DFT results

With HISS, we obtain for Ta8Co (I4/mmm) a density of states within about 0.2 eV of the Fermi energy of 0.722 states/eV per atom.
Calculations on a nanosheet of Ag₂TcI₆ (R3̄, No. 148) (1L nanosheet) with rVV10 yield a density of states within about 0.2 eV of the Fermi energy of 1.406 states/eV per atom.
Calculations on V₅Ga₃(100) (I4̄m2, No. 119) (5.5 Å slab) with PBEsol yield a density of states within about 0.2 eV of the Fermi energy of 1.116 states/eV per atom.
Calculations on TaMo₃(100) (C2/m, No. 12) (7.9 Å slab) with HSE06 yield a density of states within about 0.2 eV of the Fermi energy of 0.694 states/eV per atom.
Calculations on a nanosheet of ZrTi₂Te₆ (P3̄1m, No. 162) (1L nanosheet) with r2SCAN+rVV10 yield a density of states within about 0.2 eV of the Fermi energy of 0.422 states/eV per atom.
Calculations on HfNi2Ga (Fm-3m) with r2SCAN yield a density of states within about 0.2 eV of the Fermi energy of 0.661 states/eV per atom and an average Fermi velocity of 3.730 10⁵ m/s.
With vdW-DF-cx, we obtain for a (0001)-oriented film of Au₃Cu (approximately 12 Å in thickness, {0001}-oriented with respect to the parent hexagonal axes) (remark: doubtful) a density of states within about 0.2 eV of the Fermi energy of 0.339 states/eV per atom.
Calculations on beta-LiSn(001) (4.3 Å slab) with optPBE-vdW yield a density of states within about 0.2 eV of the Fermi energy of 0.567 states/eV per atom.
Calculations on CaPb(110) (P4/mmm, No. 123) (15.1 Å slab) with HSE06 yield a density of states within about 0.2 eV of the Fermi energy of 0.440 states/eV per atom.
With PBEsol, we obtain for MgHf₂C (R3̄m, No. 166) a density of states within about 0.2 eV of the Fermi energy of 0.440 states/eV per atom, an average Fermi velocity of 3.700 10⁵ m/s, a VRH shear modulus G of 41.80 GPa, a Young's modulus E in the Hill approximation of 110.2 GPa, a second-order elastic constant C11 of 255.3 GPa and a second-order elastic constant C12 of 53.05 GPa.
Calculations on YZn₂Ge₂(110) (Cmcm, No. 63) (7.8 Å slab) with r2SCAN+SOC yield a density of states within about 0.2 eV of the Fermi energy of 0.397 states/eV per atom.
With PBEsol, we obtain for BaZn(110) (Pm3̄m, No. 221) (5.6 Å slab) a density of states within about 0.2 eV of the Fermi energy of 1.267 states/eV per atom.
With PBEsol, we obtain for BaCu₂Si(101̄0) (P6₃/mmc, No. 194) (10.7 Å slab) a density of states within about 0.2 eV of the Fermi energy of 0.418 states/eV per atom.
Calculations on Y₆C₂NTe₃(010) (C2/m, No. 12) (11.3 Å slab) with PBEsol yield a density of states within about 0.2 eV of the Fermi energy of 0.380 states/eV per atom.
With PBEsol, we obtain for LaCoBC(100) (P4/nmm, No. 129) (9.3 Å slab) a density of states within about 0.2 eV of the Fermi energy of 0.704 states/eV per atom, a degree of spin polarisation around EF of -45.23 % and a largest on-site spin moment of 0.635 μ_B.
Calculations on SrIrCoSi₂(100) (I4̄m2, No. 119) (8.0 Å slab) with r2SCAN yield a density of states within about 0.2 eV of the Fermi energy of 0.442 states/eV per atom.
Calculations on the (110) surface of Ti3Zn2Ga (P4/mmm) (7.9 Å film) with HSE06 yield a density of states within about 0.2 eV of the Fermi energy of 0.829 states/eV per atom.
With AM05, we obtain for the (0001) surface of PdNi2Sn4 (R-3m) (8.9 Å film) a density of states within about 0.2 eV of the Fermi energy of 0.550 states/eV per atom.
Calculations on the (10-10) surface of Ti2AlN (P63/mmc) (5.1 Å film) with PBEsol yield a density of states within about 0.2 eV of the Fermi energy of 0.832 states/eV per atom.
Calculations on Hf2ZrC2N (P-3m1) with r2SCAN yield a density of states within about 0.2 eV of the Fermi energy of 0.153 states/eV per atom.
With HISS, we obtain for SrAg₂Al₂(100) (I4/mmm, No. 139) (6.5 Å slab) a density of states within about 0.2 eV of the Fermi energy of 0.345 states/eV per atom.
With PBEsol, we obtain for UOSe(100) (P4/nmm, No. 129) (7.6 Å slab) (remark: doubtful) a density of states within about 0.2 eV of the Fermi energy of 1.881 states/eV per atom and a degree of spin polarisation around EF of 99.53 %.
With AM05, we obtain for the (010) surface of Ti3W4 (Fmm2) (11.3 Å film) a density of states within about 0.2 eV of the Fermi energy of 1.251 states/eV per atom.
Calculations on ZrNiAuAl(112̄0) (P3̄m1, No. 164) (10.6 Å slab) with HSE06 yield a density of states within about 0.2 eV of the Fermi energy of 0.404 states/eV per atom.
Calculations on RuNi(112̄0) (P3m1, No. 156) (5.3 Å slab) with r2SCAN yield a density of states within about 0.2 eV of the Fermi energy of 1.221 states/eV per atom, a degree of spin polarisation around EF of -21.89 % and a largest on-site spin moment of 1.760 μ_B.
With r2SCAN, we obtain for Y₂SbTe(110) (P4/mmm, No. 123) (18.3 Å slab) (remark: doubtful) a density of states within about 0.2 eV of the Fermi energy of 0.345 states/eV per atom.
Calculations on Zr₂In(112̄0) (P6₃/mmc, No. 194) (10.0 Å slab) with vdW-DF3-opt1 yield a density of states within about 0.2 eV of the Fermi energy of 1.226 states/eV per atom.
With r2SCAN+rVV10, we obtain for Sc₂Rh₄ZnSn(101̄0) (R3̄m, No. 166) (6.4 Å slab) a density of states within about 0.2 eV of the Fermi energy of 0.452 states/eV per atom.
Calculations on NbMo₄ (I4/m, No. 87) with LDA yield a density of states within about 0.2 eV of the Fermi energy of 0.542 states/eV per atom.
With HLE17, we obtain for the (100) surface of MnFeHfSi2 (I-4m2) (7.4 Å film) a density of states within about 0.2 eV of the Fermi energy of 0.645 states/eV per atom, a degree of spin polarisation around EF of -6.94 % and a largest on-site spin moment of 3.656 μ_B.
Calculations on a (101) film of Sc3PdGa2 (about 9 Å thick ({310} on the underlying cubic axes), with In for the outermost Ga) with PBEsol yield a density of states within about 0.2 eV of the Fermi energy of 0.862 states/eV per atom.
With PBEsol, we obtain for AgCuAl(100) (I4mm, No. 107) (7.8 Å slab) a density of states within about 0.2 eV of the Fermi energy of 0.306 states/eV per atom.